{"formula": "ScSeF", "sg": "C2/m, #12", "case": "+1.5% isotropic strain within the (001) plane", "xc": "evGW@r²SCAN", "calculated direct band gap [eV]": 4.146}
{"formula": "CuVO3", "sg": "Cmcm", "xc": "HISS", "remark": "doubtful", "calculated direct band gap [eV]": 2.030}